When ArSi<sub>2</sub>O<sub>4</sub> (F-43m, #216) is calculated with r2SCAN meta-GGA, the K<sub>0</sub> is 160 GPa. We ran r2SCAN meta-GGA on Zr2Be2S (P-6m2) and found that its theoretical density is 5.02 g/cm3, its energy relative to competing phases is -12 meV/atom, its E<sub>coh</sub> per atom is 5.28 eV atom⁻¹ and its DOS at E<sub>F</sub> is 0.63 per eV per atom. When Cs<sub>2</sub>CuAuS<sub>2</sub> (C2/m, #12) is calculated with r2SCAN meta-GGA, the magnetization M is 0.00 Bohr magnetons per atom. We ran r2SCAN meta-GGA on VCo<sub>3</sub>Si<sub>6</sub> (P-4c2, #116) and found that its volume is 12.3 Å3/atom.